TiWO5 in Cm by r2SCAN → net magnetic moment 0.0 μB/atom
NaPaO<sub>3</sub> in No. 167 by r2SCAN+rVV10 → net magnetic moment 0.0 μB/atom
AgMg<sub>2</sub>AlTe<sub>4</sub> in No. 121 by HSE06 → net magnetic moment 0.0 μB/atom
CdGeAsP in No. 24 by HSE06 → net magnetic moment 0.0 μB/atom
Tb<sub>3</sub>Al in No. 221 by PBEsol (remark: 4f moments left out) → net magnetic moment 0.0 μB/atom
BaTiHO2 in P4/mmm by r2SCAN → net magnetic moment 0.0 μB/atom
YSiBr<sub>5</sub> in No. 11 by r2SCAN → net magnetic moment 0.0 μB/atom
Sc2GaSi in P21/m by r2SCAN → net magnetic moment 0.0 μB/atom
NbO<sub>2</sub> in No. 65 by r2SCAN+rVV10 → net magnetic moment 0.0 μB/atom
FeAu2CrO4 in R-3m by r2SCAN+U (remark: the magnetic order is undecided) → net magnetic moment 0.4 μB/atom
Zn<sub>9</sub>Ga<sub>4</sub>Te<sub>11</sub> in No. 8 by r2SCAN → net magnetic moment 0.0 μB/atom
Hf<sub>2</sub>SnO<sub>6</sub> in No. 60 by r2SCAN → net magnetic moment 0.0 μB/atom
RbInTe<sub>2</sub> in No. 140 by rev-vdW-DF2 → net magnetic moment 0.0 μB/atom
Nb6AlSn in Pm-3 by PBEsol → net magnetic moment 0.0 μB/atom
Nb<sub>5</sub>Te<sub>4</sub> in No. 87 by r2SCAN → net magnetic moment 0.0 μB/atom
Mg<sub>4</sub>ZrN<sub>4</sub> in No. 2 by HSE06 → net magnetic moment 0.0 μB/atom
Zn<sub>2</sub>AuGaTe<sub>4</sub> in No. 121 by r2SCAN+rVV10 → net magnetic moment 0.0 μB/atom
Mg<sub>2</sub>ZnO<sub>3</sub> in No. 139 by r2SCAN → net magnetic moment 0.0 μB/atom
Pb<sub>4</sub>Bi<sub>2</sub>Te in No. 166 by r2SCAN → net magnetic moment 0.0 μB/atom
ordered Ge<sub>0.5</sub>Si<sub>0.5</sub> in No. 164 by r2SCAN → net magnetic moment 0.0 μB/atom
Zr<sub>2</sub>CN in No. 12 by r2SCAN → net magnetic moment 0.0 μB/atom
FeTi<sub>2</sub>TaO<sub>8</sub> in No. 65 by r2SCAN+U → net magnetic moment 0.0 μB/atom
Cu<sub>2</sub>Si<sub>2</sub>O<sub>5</sub> in No. 139 by r2SCAN+U → net magnetic moment 0.0 μB/atom
NaLiTe6 in P3m1 by r2SCAN+rVV10 → net magnetic moment 0.0 μB/atom